orthorhombic PtPdGeSi (space group #26), (0 1 0) facet, d$_{slab}$ = 6.1 Å / PBEsol / density of states within about 0.2 eV of the Fermi level 0.436 states/eV per atom
C16 Zr$_{2}$Ni (space group #140), (1 0 1) facet, d$_{slab}$ = 10.0 Å / LDA / density of states within about 0.2 eV of the Fermi level 1.174 states/eV per atom
orthorhombic IrRh (space group #47), (1 1 0) facet, d$_{slab}$ = 8.9 Å / PBE / density of states within about 0.2 eV of the Fermi level 1.393 states/eV per atom
tetragonal RuCuAl$_{4}$ (space group #97), (1 0 0) facet, d$_{slab}$ = 6.0 Å / PBE / density of states within about 0.2 eV of the Fermi level 0.668 states/eV per atom